PBEsol predicts that half-Heusler FeTiSb has a density of states within about 0.2 eV of the Fermi level of 1.157 states/eV per atom, a mean Fermi velocity of 1.854 10⁵ m/s, a spin polarisation near the Fermi level of -65.55 % and a largest spin moment on one atom of 0.933 μB.

r2SCAN+rVV10 gives a freestanding sheet of rhombohedral BiSbSe₃ (R3m, #160) (N = 2 layers) (remark: doubtful) an ionization potential of 5.48 eV.

WC predicts that an orthorhombic InAgS₂(010) slab (Pna2₁, #33) (film thickness 8.2 Å) has an ionization potential of 5.92 eV.

LAK predicts that monoclinic SrCsBr₂Cl (Pm, #6) (remark: doubtful: the cell and its end members may not have kept one structure) has an energy of mixing from CsSrCl3 and CsSrBr3 in the Cm structure of -1.652 meV/atom.